First-principles data

Q: What does DFT-PBEsol give for Sc₂ZnPb (P4/mmm) (+1.5% uniaxial strain along [100]) (remark: without LO-TO splitting)?
A: The top zone-centre optical mode is 226 cm⁻¹.

Task: estimate the SevenNet-l3i5 (machine-learned potential) result for TiMoCo₆ (P6̄m2).
Answer: shear modulus (VRH average) 59.20 GPa, E_VRH 162.4 GPa, elastic stiffness coefficient c11 289.2 GPa, elastic stiffness coefficient c12 192.6 GPa, elastic stiffness coefficient c13 148.2 GPa and elastic stiffness coefficient c33 349.5 GPa

Task: estimate the PET-OMat-S (machine-learned potential) result for LaPd2Si3 (P6/mmm).
Answer: enthalpy of formation -0.64 eV atom⁻¹

Q: What does DFT (LDA) give for Ti4CrN5 (I4/m)?
A: The magnetic moment per atom is 0.17 μ_B/atom.